Simulation summary

When orthorhombic SnGeSi8 (space group Imm2) is calculated with GFN1-xTB (tight binding), the Voigt–Reuss–Hill shear modulus is 37.96 GPa, the Young's modulus (Voigt–Reuss–Hill average) is 98.47 GPa, the ν_VRH is 0.297, the empirically estimated Vickers hardness is 5.733 GPa and the polycrystalline P-wave velocity is 6.621 km/s.
When rhombohedral Lu3O (space group R-3c) (using the Y3O cell parameters) is calculated with r²SCAN, the DOS near EF (about ±0.2 eV) is 1.024 states/eV per atom.
We ran r2SCAN+D3(BJ) on VSeS (space group Pm) and found that its formation enthalpy is -0.97 eV per atom.
When Ta3Fe (space group Pm-3n) is calculated with PBEsol+DMFT, the largest persistent d-electron local moment in the paramagnet is 0.303 μB, the max. d-shell μ_inst is 1.891 μB and the quasiparticle mass renormalisation is 1.205.